## RhRuBaP2 in I-4m2
r2SCAN meta-GGA results
CIELAB lightness: 71
CIE 1976 a* coordinate: 1
CIELAB b*: 5
chroma C*: 5

## NiGeSbO6 in P-31c
r2SCAN+U results
bandgap pressure coefficient α_P: -20.0 meV/GPa
theoretical dE_g/d ln V: 2.97 eV
theoretical dE_g^dir/d ln V: 3.14 eV
d ln μ/d ln V of the magnetic moment μ: 0.25
bulk modulus (K): 149 GPa

## KCeAgSe3 in P21/m
r2SCAN+rVV10 results
volume per atom: 28.4 Å^3/atom

## Ga2Co in Fddd
r2SCAN meta-GGA results
elastic constant C11: 237 GPa
elastic constant C12: 86.3 GPa
elastic constant C13: 50.3 GPa
elastic constant C22: 196 GPa
elastic constant C23: 40.8 GPa
elastic constant C33: 228 GPa

## CsCl-type AgGd
r2SCAN meta-GGA results
interband ε_2 at 0.5 eV: 27
interband ε_2 at 0.75 eV: 41
interband ε_2 at 1 eV: 38
interband ε_2 at 1.25 eV: 22
interband ε_2 at 1.5 eV: 14
interband ε_2 at 2 eV: 7.6

## YRuAl in Pnma
r2SCAN meta-GGA results
ρ × λ (worst axis): 36.3 ×10⁻¹⁶ Ω m²

## Nd2Te4O11 in C2/c
r2SCAN meta-GGA results
per-atom electron population of the occupied O(2p) states: 5.0
O 2p-band center vs. VBM (occupied states): -2.47 eV

## Ru7Ca2O18 in P-1
r2SCAN meta-GGA results
m_e*: 3.40 m_0